Computed values

Formula	Space group	Theory	Remark	Energy of mixing from ZrO2 and SnO2 in the P42/nmc structure [meV/atom]
zirconium tin oxide ZrSn3O8	I-42m, no. 121	SevenNet-0 (machine-learned potential)	doubtful: the cell and its end members may not have kept one structure	-5.455